Simulation summary

PBEsol gives a Pbcn-phase HfO₂ supercell with 3.12 Al and 3.12 Y substituents per 100 cation sites and 1.56 charge-compensating vacancies per 100 O sites (stress-free, Hf₃₀AlYO₆₃ SQS supercell, one configuration) (remark: not checked against measurements) a shortest edge of the pseudocubic cell of 4.943 Å, a middle edge of the pseudocubic cell of 5.179 Å and a longest edge of the pseudocubic cell of 5.643 Å. HSE06 gives gallium-doped tetragonal Hf₀.₂₅Zr₀.₇₅O₂ (space group P42/nmc) with Ga on 6.25% of its cation sites and compensating vacancies on 1.56% of its O sites (stress-free, Zr₂₃Hf₇Ga₂O₆₃ SQS supercell, one configuration) (remark: not checked against measurements) a shortest edge of the pseudocubic cell of 5.061 Å, a middle edge of the pseudocubic cell of 5.062 Å and a longest edge of the pseudocubic cell of 5.193 Å. LDA predicts that antipolar Pbca-ZrO₂ with 6.25% of the host cations replaced by lanthanum and 1.56% of the oxygen sites left vacant to compensate (lattice-matched to the polar phase's (111) plane under -3% biaxial strain, own minimum-energy orientation, cation disorder from a single Zr₃₀La₂O₆₃ SQS) (remark: not checked against measurements) has a shortest edge of the pseudocubic cell of 4.962 Å, a middle edge of the pseudocubic cell of 5.013 Å and a longest edge of the pseudocubic cell of 5.180 Å. LDA predicts that antipolar orthorhombic (Pbca) HfO2 with La on 6.25% of the cation sites and Ta on 6.25% of the cation sites (clamped to the polar phase's (001) plane at -2% biaxial strain, in its own lowest orientation, one quasi-random Hf28La2Ta2O64 cell) (remark: not checked against measurements) has a shortest edge of the pseudocubic cell of 4.917 Å, a middle edge of the pseudocubic cell of 5.099 Å and a longest edge of the pseudocubic cell of 5.202 Å. r²SCAN gives monoclinic (P21/c) Hf0.5Zr0.5O2 with La on 6.25% of the cation sites and Cl on 3.12% of the anion sites (stress-free, one quasi-random Hf15Zr15La2O62Cl2 cell) (remark: not checked against measurements) a shortest edge of the pseudocubic cell of 5.179 Å, a middle edge of the pseudocubic cell of 5.300 Å and a longest edge of the pseudocubic cell of 5.314 Å. r²SCAN+rVV10 gives P21/c HfO₂ with 3.12% of the cations replaced by Be, charge-balanced by O vacancies at 1.56% site concentration (lattice-matched to the polar phase's (111) plane under -2% biaxial strain, own minimum-energy orientation, cation disorder from a single Hf₃₁BeO₆₃ SQS) (remark: not checked against measurements; the monoclinic phase is strongly distorted) a shortest edge of the pseudocubic cell of 5.042 Å, a middle edge of the pseudocubic cell of 5.122 Å and a longest edge of the pseudocubic cell of 5.301 Å. HSE06 gives monoclinic ZrO₂ (P21/c) alloyed with Mg and Ta at 6.25% and 12.5% of the metal sites, respectively (stress-free, Zr₂₆Ta₄Mg₂O₆₄ SQS supercell, one configuration) (remark: not checked against measurements) a shortest edge of the pseudocubic cell of 5.118 Å, a middle edge of the pseudocubic cell of 5.168 Å and a longest edge of the pseudocubic cell of 5.300 Å. r²SCAN gives polar Pca2₁ Hf₀.₅Zr₀.₅O₂ with cation-site fractions of 6.25% La and 6.25% Ta (lattice-matched to the polar phase's (001) plane under +2% biaxial strain, own minimum-energy orientation, cation disorder from a single Hf₁₄Zr₁₄La₂Ta₂O₆₄ SQS) (remark: not checked against measurements) a shortest edge of the pseudocubic cell of 5.038 Å, a middle edge of the pseudocubic cell of 5.191 Å and a longest edge of the pseudocubic cell of 5.397 Å.